1. Mn3ZnC (Pm-3m), -2.4% biaxial strain in the (110) plane: BLYP DOS within ~0.2 eV of EF 0.619 states/eV per atom, degree of spin polarisation around EF -49.14 %, maximum site-projected spin moment 2.470 μB [experiment: unstrained Mn3ZnC (cubic, Pm-3m): ordered moment = 1.6 μB (for Mn, ferromagnetic cubic phase, between 233 K and 380 K)]
2. Al6ZnCuLa2 (P4mm): PBEsol (remark: doubtful) DOS within ~0.2 eV of EF 0.251 states/eV per atom
3. IrRh2Sb (I4/mmm), with the lattice vectors of Rh2CoSb: WC DOS within ~0.2 eV of EF 1.363 states/eV per atom, average electron speed at the Fermi level 2.283 10⁵ m/s
4. AgPtZr6 (Pm-3): r2SCAN+SOC DOS within ~0.2 eV of EF 1.043 states/eV per atom
5. TiRu4Pt (F-43m): PBEsol DOS within ~0.2 eV of EF 1.613 states/eV per atom
6. Al5Mo (P-62m): MS1 DOS within ~0.2 eV of EF 0.559 states/eV per atom
7. Mo4V (R-3m): r2SCAN-L DOS within ~0.2 eV of EF 0.535 states/eV per atom
8. CuMoNbZr (F-43m), with the lattice vectors of ZrNbMoIr: HSE06 DOS within ~0.2 eV of EF 0.736 states/eV per atom, average electron speed at the Fermi level 4.412 10⁵ m/s